Computed values

When P substituting for Ti at the (131) twin boundary in C54 TiSi2 (substituting for Ti 1.4 Å from the boundary plane, one solute atom per 0.73 nm², with a the shortest axis and c the longest) is calculated with DFT-r2SCAN (remark: not checked against measurements), the segregation energy from a substitutional site in bulk TiSi2 (negative if bound) is -0.42 eV. When Al substituting for Ti at the coincidence interface of C54 TiSi2(001) with Si-terminated 3C-SiC(111) (one solute atom per 0.59 nm², matched at 3:7 surface cells, rotated by 10.7°, SiC strained by 1.6% and 1%, with a the shortest axis and c the longest) is calculated with DFT-r2SCAN (remark: not checked against measurements; an idealized interface, with no sites tried inside the SiC), the segregation energy from a substitutional site in bulk TiSi2 (negative if bound) (most stable site) is -1.27 eV.